Simulation summary

We ran DFT-PBEsol on MoPAs (C2/m) and found that its E_form is -0.5 eV per atom.

When gallium replacing silicon in Mn5Si3-type Y5Si3 (1 in every 12 substituted) is calculated with DFT-r2SCAN, the substitutional energy is 0.5 eV.